Q: What does r²SCAN give for N on As's site at the As core of the 90° Shockley partial in BAs [F-43m] (Burgers vector 1/6⟨112⟩, line along ⟨110⟩, glide plane (111), core structure: glide set, with the double-period reconstruction, one defect per 13.5 Å of line)?
A: The distance from N to its nearest atom (at the core, charge -2) is 1.44 Å, the Löwdin charge of N (at the core, charge -2) is -0.39 e, the distance of its best site from the core's centre (charge -2) is 1.0 Å and the excess Voronoi volume of its best site in the clean core (charge -2) is 10.3 %.